Calculations on gaseous Nb(SH) (name: (sulfanyl)niobium) with ωB97X-D3(BJ) yield a r(Nb-S) of 2.343 Å.